K2ZnSiO4 [I-4]
functional: DD-r2SCANH with spin-orbit coupling
DD-r2SCANH minimum direct gap minus fundamental gap: 0.26 eV

magnesium dimolybdate [P2_1]
functional: DD-r2SCANH with spin-orbit coupling
DD-r2SCANH minimum direct gap minus fundamental gap: 0.04 eV